First-principles data

| formula | system | method | remark | result |
|---|---|---|---|---|
| elementary step MoO2I* + * → MoO2* + I* on Mo3Si(110) with Si termination | - | RPBE//rev-vdW-DF2 | this method puts whole depositions too far uphill | reaction energy (each species adsorbed separately) -0.22 eV |
| dried amorphous SiO2 with 1.4 × 10¹⁴ free OH/cm² and strained, exposed surface Si | reaction PH2(tBu) → PH2* + tBu* (opening one of the surface's Si-O bonds; PH2(tBu) = (tert-butyl)phosphine), in-plane cell area 1.45 nm² | r²SCAN+rVV10 | not checked against measurements; one patch of a glass that a learned potential made; the slab has a lower form | reaction energy (from the separated reactants to the adsorbed products, with the surface annealed) -0.79 eV |
| the reaction Ir(CH2CHCH2)3* → Ir(CH2CHCH2)2* + CH2CHCH2* on Ir(111) | - | r²SCAN+rVV10//rev-vdW-DF2 | this method puts whole depositions too far uphill | reaction energy (each species adsorbed separately) -3.53 eV |
| bare Mo(110) | reaction [C6H17N2Si]* + Mo(MeCp)(CO)2(NO) → [C6H17N2Si]Mo(MeCp)(CO)(NO)* + CO (Mo(MeCp)(CO)2(NO) = dicarbonyl(methylcyclopentadienyl)(nitrosyl)molybdenum) at a full inhibitor layer of bis(dimethylamino)dimethylsilane (bound by SiMe2(NMe2)2 → SiC6H17N2* + ½ H2; 2.0 per nm²), 1.54 nm² cell | rev-vdW-DF2//r²SCAN+rVV10 | not checked against measurements | reaction energy (from the separated reactants to the adsorbed products) 1.14 eV |